Calculated properties

## 1H-AlCaSi
PBE+D3 results
density of states within about 0.2 eV of the Fermi level: 0.319 states/eV per atom
mean Fermi velocity: 6.905 10⁵ m/s

## LaYO3 in P21/m, (010) surface, 3.8 Å film
PBE results
electron affinity: 1.52 eV

## Hg₄CdSe₄Te in Imm2, orthorhombic, Tl-for-Hg substitution (site 4 of 4), 1 in 12
r2SCAN results
remark: doubtful: it includes the strain energy of another functional's geometry
substitution energy: 0.27 eV

## Ta₃Hf₂ in C2/m, monoclinic, (100) facet, 6.9 Å film
LDA results
surface energy: 2.12 J/m²

## In4AlAs2Sb3 in Cm, (010) surface, 4.5 Å film
PBE+D3(BJ) results
ionization energy: 4.82 eV

## ordered Si₀.₈₇₅Ge₀.₁₂₅ in Cm, monoclinic
r2SCAN results
lattice constant a: 14.36 Å
lattice constant b: 3.851 Å
lattice constant c: 6.662 Å

## Na2AuSb in Cmcm
PBE results
formation energy: -0.46 eV per atom

## Sn3STe2 in P-3m1
r2SCAN results
remark: doubtful: it includes the strain energy of another functional's geometry
formation energy: -0.29 eV per atom

## Ge₃Si₂C in Cm, monoclinic, (010) facet, 5.4 Å film
PBEsol results
surface energy: 1.16 J/m²

## B1 AlN
HSE06 results
calculated widest gap near the Fermi level: 6.004 eV
calculated gap between filled and empty levels: 6.004 eV
experiment: AlN (P63mc): band gap = 6.1 eV (direct)

## Al₂In₂P₃As in Pm, monoclinic, Se-for-As substitution, 1 in 4
r2SCAN results
remark: doubtful
substitution energy: 0.30 eV

## Zn₂CdMgSe₄ in Pm, monoclinic
HSE06@PBE results
calculated band gap: 1.98 eV

## Si2CGe in P3m1, (11-20) surface, 3.4 Å film
r2SCAN results
electron affinity: 4.45 eV

## AgCuBr₂ in R3m, rhombohedral, (112̄0) facet, 6.1 Å film
PBEsol results
ionization energy: 5.54 eV

## orthorhombic InS in Pnnm, (010) surface, 5.3 Å film
HSE06 results
remark: doubtful: the k-mesh, or the interpolation on it, may be too coarse
work function: 4.69 eV

## B2 YMg, La-for-Y substitution, 1 in 16
r2SCAN results
density of states within about 0.4 eV of the Fermi level: 0.959 states/eV per atom

## Mo₂W in I4/mmm, tetragonal, (001) facet, 4.7 Å film
PBEsol results
mean distance to the nearest neighbour: 2.663 Å
distance between the film's outermost nuclei: 2.950 Å
shortest distance between two atoms: 2.663 Å

## Na₃Cl₂Br in P6̄m2, hexagonal, (112̄0) facet, 6.0 Å film
PBEsol+D3 results
ionization energy: 5.92 eV

## rock-salt HfC, (110) facet, 6.5 Å film
PBE results
remark: doubtful: it includes the strain energy of another functional's geometry
surface energy: 3.60 J/m²
experiment: HfC (phase not stated): mean surface energy = 2.13 J/m² (1723 K, multiphase equilibrium)

## CrMoW₂N₄ in P3̄m1, trigonal
TPSS results
remark: doubtful
density of states within about 0.4 eV of the Fermi level: 0.466 states/eV per atom

## InNaTe₂ in I4/mcm, tetragonal, (101) facet, 5.4 Å film
PBEsol+D3(BJ) results
ionization energy: 4.12 eV

## NiPdCoSi₆ in Imm2, orthorhombic, (100) facet, 7.7 Å film
r2SCAN results
mean distance to the nearest neighbour: 2.328 Å
distance between the film's outermost nuclei: 6.025 Å
shortest distance between two atoms: 2.265 Å

## Hg₂SO₄ in P2/c, monoclinic, neutral vacancy on the S sublattice, 28-atom cell
HSE06@PBE results
calculated gap between filled and empty levels: 2.040 eV

## SnZrF6 in P2/c, sheet, 1 layer
rev-vdW-DF2 results
ionization energy: 7.13 eV